Simulation summary

ZrTa$_{5}$C$_{6}$(100) (C2/m), 4.8 Å film by GGA-PBE → mean NN distance 2.189 Å, separation of the film's two opposite outermost atomic planes 3.255 Å, minimum atomic pair distance r$_{min}$ 2.126 Å
wurtzite gallium antimonide(10-10), 14.9 Å film by DFT-LDA → CBM depth below vacuum 4.20 eV; vs measured: GaSb (F-43m): electron affinity 4.06 eV (approximate value)
WMo$_{2}$C$_{3}$(11-20) (P-6m2), 4.3 Å film by DFT-LDA → surface energy per unit area 4.12 J/m2
CoCuAl, (100) film, about 7 Å thick, with Sn for the outermost Al by r²SCAN → calculated E$_{gap}$ 0.00 eV
tetragonal tungsten disilicide(110) (I4/mmm), 20.4 Å film by GGA-PBE → DOS near E$_{F}$ (about ±0.2 eV) 0.330 states/eV per atom
Z-phase NbCrN(100), 7.5 Å film by DFT-LDA (remark: doubtful: it includes the strain energy of another functional's geometry) → surface energy per unit area 3.57 J/m2
zirconium carbide (P6$_{3}$/mmc) by DFT-LDA → DOS near E$_{F}$ (about ±0.4 eV) 0.115 states/eV per atom
AuCu(11-20) (P-6m2), 8.6 Å film by GGA-PBEsol (remark: doubtful: it includes the strain energy of another functional's geometry) → surface energy per unit area 1.24 J/m2
Ti$_{4}$NbN$_{5}$ (R-3m), neutral N vacancy ($\mathrm{V_{N}}$) (site 1 of 3), 40-atom cell, from the pure elements by r²SCAN (remark: doubtful: it includes the strain energy of another functional's geometry) → E$_{form}$ 2.15 eV
zinc selenide by GGA-PBEsol (remark: doubtful) → mean high-frequency relative permittivity 7.458, n$_{avg}$ (long-wavelength limit, mean over directions) 2.731; vs measured: electronic permittivity 5.7, refractive index 2.41 (mid-infrared)
TiInO$_{3}$ (R3c) by GGA-PBE → net magnetic moment μ 0.14 μB/atom
AuCuSn2 (P-3m1) by GGA-PBEsol → mean atomic volume 20.3 A^3/atom
Y$_{2}$Sc$_{3}$AlN$_{6}$ (Cm) by GGA-PBEsol → lattice parameter a 10.63 Å, unit-cell edge length b 3.200 Å, lattice parameter c 9.344 Å, mass per unit volume 4.915 g/cm3, mean NN distance 2.154 Å, conventional unit cell angle β 115.8 deg
ScAgS$_{2}$(11-20) (R3m), 7.4 Å film by GGA-PBE → CBM depth below vacuum 4.00 eV
CsK$_{3}$Hg$_{4}$Sb$_{4}$ (P2/m) by SCAN (remark: doubtful: it includes the strain energy of another functional's geometry) → formation energy per atom -0.48 eV per atom
AlSb (P3m1), Sn substituting for Al, 1 in 18 by MACE-MPA-0 (machine-learned potential) → ΔE$_{sub}$ 0.53 eV
Ni$_{4}$P$_{2}$SbAsS$_{4}$ (P1) by GGA-PBE → formation energy per atom -0.31 eV per atom
body-centered cubic silver phosphate, neutral P vacancy ($\mathrm{V_{P}}$), 32-atom cell by revPBE+D3(BJ) → calculated widest DOS gap near the Fermi level E$_{F}$ 0.291 eV, calculated electronic gap between occupied and empty levels 0.000 eV
GeSi$_{5}$ (P-1), Sb-on-Ge substitution ($\mathrm{Sb_{Ge}}$), 1 in 4 by DFT-LDA (remark: doubtful: it includes the strain energy of another functional's geometry) → ΔE$_{sub}$ 0.82 eV
NaMnP (P4/nmm), (100) surface, 7.5 Å film by GGA-PBE → net magnetic moment μ 0.70 μB/atom
rock-salt lead selenide (Fm-3m), Ga-on-Pb substitution ($\mathrm{Ga_{Pb}}$), 1 in 16 by GGA-PBEsol → calculated electronic gap between occupied and empty levels 0.000 eV
CsRbSnI$_{6}$ (F-43m), Hf-on-Sn substitution ($\mathrm{Hf_{Sn}}$), 1 in 4 by PW91 (remark: doubtful: it includes the strain energy of another functional's geometry) → ΔE$_{sub}$ -3.22 eV
indium antimonide by GGA-PBE (remark: doubtful: it includes the strain energy of another functional's geometry) → formation energy per atom -0.10 eV per atom; vs measured: formation enthalpy -7.44 kcal/mol (298 K)
Al2Cu (C2/m), (100) surface, 4.0 Å film by GGA-PBEsol → surface energy per unit area 1.33 J/m2